- R-3c CaCO3(10-11) on Pnna SnWO4(100): r2SCAN+rVV10 work of separation 0.796 J/m², shortest distance across 2.24 Å, interface dipole -0.674 eV
- Lu2Sn2O7(110) covered by cubic ZnS(110): r2SCAN+rVV10 work of separation 0.903 J/m², shortest distance across 2.00 Å, interface dipole 1.10 eV
- Hf5Si3(10-11) covered by Au(110), fit 2: r2SCAN+rVV10 work of separation 3.70 J/m², shortest distance across 2.41 Å, contact potential 1.37 eV
- Au(100) covered by Ag(100), fit 3: r2SCAN+rVV10 work of separation 2.81 J/m², shortest distance across 2.89 Å, contact potential -0.850 eV